First-principles data

We ran rev-vdW-DF2//r²SCAN+rVV10 on the reaction O-H* + MoCl5 → O-MoCl4* + HCl at a full inhibitor layer of methanesulfonic acid (bound by MeSO3H + OH* → CH3SO3* + H2O; 3.4 per nm²), less one molecule per cell, on amorphous SiO2 with 4.1 OH per nm² (1.45 nm² cell) (remark: not checked against measurements; an unconfirmed saddle; one patch of a glass that a learned potential made; the slab has a lower form) and found that its ΔE‡ relative to the separated reactants is 0.97 eV, its reaction barrier from the adsorbed state is 1.76 eV and its change in transition-state energy due to the inhibitor (inhibited − uninhibited, most favorable site on each) is 1.28 eV.